DFT results

Compound & Space group & Case & Functional & Result \\
\hline
monoclinic gold gallium chloride AuGaCl4 & C2/m, monoclinic & - & PBE+D3(BJ) & mass per unit volume 4.790 g/cc; nearest-neighbor distance averaged over all atoms 2.435 angstrom; lattice parameter along the a axis 11.69 angstrom; b-axis lattice constant 3.560 angstrom; cell parameter along the c axis 6.962 angstrom; angle between the a and c axes of the conventional cell 102.3 ° \\
trigonal cadmium zinc sulfide CdZn2S3 & P3m1, trigonal & - & Stillinger-Weber (force field) & G_VRH 34.50 GPa; modulus of elasticity (Hill average) 90.75 GPa; elastic stiffness coefficient c11 136.6 GPa; elastic stiffness coefficient c12 56.35 GPa; elastic stiffness coefficient c13 54.73 GPa; elastic stiffness coefficient c33 132.0 GPa \\
orthorhombic Si2GeO6 & C222, orthorhombic & -1% uniaxial strain parallel to [100] & PBEsol+D3 & strain energy 0.462 meV atom⁻¹; uniaxial stress (tension positive) -0.999 GPa \\
hexagonal Nb2SeS & P-6m2, hexagonal & - & PBE & ΔEf -0.8 eV/atom \\